Simulation summary

tetragonal ordered Hf0.5Ti0.5Ru in P4/mmm, No. 123, keeping the HfRu2In lattice / r2SCAN / average nearest-neighbor distance: 2.777 angstrom / average Ti-site bond length (8 nearest neighbors): 2.777 angstrom
trigonal Fe2Co3Ge in P-3m1, No. 164, uniaxially strained by -3% along [0001] / WC / DOS near E_F (about ±0.2 eV): 0.866 states/eV per atom / electron spin polarization in an energy window around E_F: -57.82 % / largest local magnetic moment (spin contribution): 2.759 μ_B
trigonal YZrSnC in P-3m1, No. 164 / HSE06 / elastic stiffness constant C33: 206.4 GPa / elastic stiffness constant C44: 67.23 GPa / Poisson's ratio (Hill): 0.237 / longitudinal sound speed in the polycrystalline material: 5.542 km/s / isotropic aggregate V_S: 3.252 km/s / Debye characteristic temperature from elastic data: 396.0 K
monoclinic Sr2MgIn3 in Cm, No. 8 / PBEsol (remark: without LO-TO splitting) / highest optical phonon frequency at Γ: 236 1/cm
wurtzite AlN in P63mc, -0.5% uniaxial strain along [0001] / SCAN+rVV10 / strain energy: 0.326 meV per atom / uniaxial stress (+ tensile, − compressive): -1.725 GPa
tetragonal ZnAl2SiN4 in I-42m, No. 121 / r²SCAN-L / average volume per atom: 10.3 Å³ per atom
rhombohedral MnCr2SnO6 in R3, No. 146 / r2SCAN / largest local magnetic moment (spin contribution): 4.269 μ_B
orthorhombic WMoIrCu in Pmmm, No. 47 / HSE06 / average volume per atom: 14.2 Å³ per atom
trigonal LuAl2Si2 in P-3m1, No. 164, +0.8% equibiaxial strain in (0001) / PET-OMat-S (machine-learned potential) / strain energy: 1.155 meV per atom / direction-averaged in-plane stress σ_ip (positive for tension): 1.198 GPa
tetragonal Sc4In2O in I4/mmm, No. 139 / LDA (VWN) / DOS near E_F (about ±0.2 eV): 0.588 states/eV per atom
tetragonal TaVSi2As2 in P4mm, No. 99 / optB88-vdW / average volume per atom: 15.7 Å³ per atom
orthorhombic BaCu4As2 in Cmmm, No. 65 / r²SCAN+SOC / formation energy from the elements: -0.43 eV/atom